DFT results

Crystal	Space group	Functional	Remark	Energy of mixing from VPd3 and VAu3 in the Pm-3m structure [meV/atom]
V2Pd3Au3	Fmmm, no. 69	OFR2	doubtful: it includes the strain energy of another functional's geometry	-22.55